We ran r²SCAN+rVV10 on the (001) surface of Ni2PtF8 (space group C2/m) (4.2 Å film) (remark: not the ground state) and found that its net spin moment is 0.36 μB/atom.